Calculated properties

Q: What does PBE0-D3(BJ)//ωB97X-D3(BJ) give for bond scission in a free BBr₃(CO) molecule to form BBr₃ and CO (remark: not checked against measurements)?
A: The bond dissociation energy at 0 K is 0.26 eV.

Q: What does RPBE//r²SCAN+rVV10 give for the reaction H* + H* → H2(g) (recombinative desorption) at the two atoms of one dimer (Si-H and Si-H) on H-covered Si(001)-2×1, calculated in a cell of four dimers (1.18 nm² cell) (remark: r2SCAN+rVV10 missed its lab check on barriers)?
A: The activation barrier is 2.53 eV and the reverse barrier (from the adsorbed products) is 0.67 eV.

Task: estimate the LAK on r²SCAN geometries result for an O atom (bonded to 1 Ga and 3 Zn; 2.90 Å from the defect) at an O vacancy holding one H (charge +1; as H on metal; the missing O was bonded to 2 Ga and 1 Zn; nearest metals Ga at 1.8 Å, Ga at 1.9 Å, Zn at 2.6 Å, Zn at 3.0 Å and Zn at 3.2 Å) in reduced-density amorphous InGaZnO₄ (ρ = 5.24 g cm⁻³) (remark: such values missed their lab check; a learned potential made the glass).
Answer: quadrupole coupling C_Q of ¹⁷O 2.36 MHz

Task: estimate the r²SCAN+rVV10 result for the band of the symmetric C-H stretch of CH3 bonded to C (mixed with the antisymmetric C-H stretch of CH3 bonded to N; one mode per cell) at the reacting site after the step O-H* + O-Hf(NEtMe)3* → (O)2Hf(NEtMe)2* + HNEtMe (earlier: Hf(NEtMe)4 binds at O-H and loses NEtMe as HNEtMe) on amorphous SiO₂ with a surface OH density of 4.1 nm⁻² (simulation cell of 1.5 nm²) (remark: not checked against measurements; one small patch, and a learned potential made the glass; the product may have lower forms).
Answer: infrared intensity (per cell, field normal to the surface) 2.2 km/mol

Q: What does HSE06 on r²SCAN geometries give for a Zn atom (bonded to 4 O at 1.89 to 2.04 Å) in non-crystalline In–Ga–Zn oxide with [In]:[Ga]:[Zn] = 5:1:6 (pristine, quenched model 1) (remark: such values missed their lab check; a learned potential made the glass)?
A: The quadrupole coupling C_Q of ⁶⁷Zn is -24.5 MHz.

Q: What does ωB97X-D3(BJ) give for the transition state of the gas-phase reaction Mo(MeCp)(CO)2(NO) + Si(OH)(NH2)3 → Mo(OSi(NH2)3)(CO)2(NO) + MeCpH (singlet path; second reactant: a molecular model of a silanol on nitride; surface modeled: silicon nitride; MeCpH: 1-methylcyclopentadiene) (remark: another of the model's groups binds in the highest saddle, which may lie too low)?
A: The H-C distance (forming bond) is 1.42 Å and the H-C Mayer bond order (forming bond) is 0.47.

Task: estimate the r²SCAN on PBEsol geometries result for Zr solute substituting for W at the edge dislocation with Burgers vector 1/2⟨111⟩ in W (space group No. 229) (b = 1/2⟨111⟩, ξ ∥ ⟨112⟩, (110) glide plane, defect repeated periodically every 7.7 Å along the line) (remark: this method missed its lab check).
Answer: binding energy to the dislocation (positive if they attract) 1.40 eV

Task: estimate the PBE0-D3(BJ)//ωB97X-D3(BJ) result for dissociative electron capture by IrH to give Ir + H⁻ in the gas phase (remark: not checked against measurements; includes a large, rough spin-orbit shift).
Answer: thermochemical threshold energy at 0 K 2.38 eV